Simulation summary

PBE0-D3(BJ) run on the gas-phase reaction AlMe2Cl(PMe3) → AlMe2Cl + PMe3 finished: reactant Al-P distance to the leaving group = 2.462 angstrom, overall Wiberg-Mayer bond order between the leaving ligand and the rest of the complex = 0.58, relaxed force constant of the dissociating bond = 88 N/m, Bader fragment charge of the leaving ligand before dissociation = 0.05 e, De to unrelaxed fragments = 158 kJ/mol